With LDA, we obtain for zincblende tin(II) sulfide (remark: doubtful: it includes the strain energy of another functional's geometry) an E − E(Pnma) of 405.9 meV/atom.
With GGA-PBEsol, we obtain for monoclinic ordered PdGe0.5Si0.5 in P21, No. 4 (-2.4% biaxial strain parallel to (001)) a unit cell dimension a of 4.843 Å, a cell parameter along the b axis of 4.606 Å, a c-axis lattice parameter of 5.390 Å, a crystallographic density Dx of 8.696 g/cm³, a mean distance to the closest neighbouring atom of 2.460 Å and a shortest bond length from Pd to its first coordination sphere of 2.403 Å.
Calculations on K3LiO2 in Pn-3m (at 12 GPa) with r²SCAN yield a unit cell dimension a of 5.730 Å, a crystallographic density Dx of 2.758 g/cm³, a mean distance to the closest neighbouring atom of 2.481 Å, a shortest bond length from Li to its first coordination sphere of 2.481 Å, a maximum distance from Li to its first-shell neighbors of 2.481 Å and a ΔV/V of -18.38 %.
Calculations on rhombohedral SrAl2HfO6 in R32, No. 155 (under 4.5 GPa pressure) with RPBE yield a calculated band gap Eg of 3.73 eV.
With MACE-MPA-0 (machine-learned potential), we obtain for rhombohedral ZrVCSi in R3m, No. 160 an atomic volume of 13.8 Å³/atom.
Calculations on monoclinic Ni3Fe in C2/m, No. 12 with GGA-PBEsol yield a calculated band gap Eg of 0.00 eV.
With PET-MAD-S 1.6+D3(BJ) (machine-learned potential), we obtain for Zn4SeTe3 in R3m a Hill-averaged shear modulus GH of 25.35 GPa, a Hill-averaged Young's modulus of 65.40 GPa, a C11 of 90.61 GPa, a C12 of 34.10 GPa, a C13 of 29.82 GPa and a C33 of 98.20 GPa.
Calculations on monoclinic In5GaN6 in Pm, No. 6 with PET-OMat-S (machine-learned potential) yield a Hill-averaged shear modulus GH of 60.72 GPa and a Hill-averaged Young's modulus of 156.6 GPa.
Calculations on trigonal HfZr2TaN4 in P3m1, No. 156 ((0001)-plane biaxial strain: -1.5%, cell clamped out of plane) with GGA-PBE yield a mean distance to the closest neighbouring atom of 2.228 Å, a shortest bond length from N to its first coordination sphere of 2.204 Å and a maximum distance from N to its first-shell neighbors of 2.307 Å.
With GGA-PBE, we obtain for orthorhombic Na2FeO4 (sodium ferrate) in Cmcm, No. 63 ((001)-plane biaxial strain: -2.4%, cell clamped out of plane) a maximum local spin moment of 1.177 μB, an elastic strain energy of 4.250 meV/atom and an avg. in-plane stress (+ = tension) of -2.114 GPa.
Calculations on cubic NbCo in Pm-3m, No. 221 (-0.5% [111] uniaxial strain) with GGA-PBEsol yield a magnetization M of 0.00 Bohr magnetons per atom.
With PBE+U, we obtain for WTiO4 in Cmmm (+1.12% shear strain between [100] and [010]) a calculated band gap Eg of 0.00 eV.
With GGA-PBE, we obtain for orthorhombic VMn3O8 in Pmmm, No. 47 (+1% biaxial strain parallel to (010)) an atomic volume of 9.7 Å³/atom.
Calculations on half-Heusler ScPtSb in F-43m, No. 216 with LDA yield a calculated Eg^dir of 1.031 eV.
Calculations on an ultrathin sheet of GeS (germanium monosulfide) (at the lattice parameters of GeSe) with GGA-PBE yield an EA of 3.67 eV.
Calculations on cubic AgW in Pm-3m, No. 221 with r²SCAN yield an atomic volume of 16.4 Å³/atom.
With revPBE, we obtain for tetragonal Co6ZnGeC2 in P4/mmm, No. 123 (remark: doubtful: it includes the strain energy of another functional's geometry) a formation energy per atom of 0.06 eV/atom.
With AM05, we obtain for orthorhombic TiSi2O6 in C222, No. 21 (remark: doubtful) an electron effective mass of 3.32 m₀.
With GGA-PBE, we obtain for Li2Ca2AsSb in P4mm (remark: without LO-TO splitting) a top zone-centre optical mode of 347 cm⁻¹.
With GGA-PBEsol, we obtain for cubic MnTi2O4 an atomic volume of 10.8 Å³/atom.
Calculations on CdZnS2 in P3m1 with GGA-PBE yield an atomic volume of 23.1 Å³/atom.
With PBEsol+D3(BJ), we obtain for rhombohedral Zn2PBr in R3m, No. 160 (remark: doubtful: it includes the strain energy of another functional's geometry) a formation energy per atom of -0.37 eV/atom.
Calculations on monoclinic TiV3O8 in C2/m, No. 12 ([100]–[010] shear strain: +0.75%) with SevenNet-l3i5 (machine-learned potential) yield an elastic strain energy of 0.144 meV/atom and a shear stress of 0.589 GPa.
Calculations on tetragonal ordered KCl0.5Br0.5 in P4/mmm, No. 123 (under 1.5 GPa pressure) with RPBE yield a direction-averaged hole mass mh (harmonic mean) of 1.636 m₀.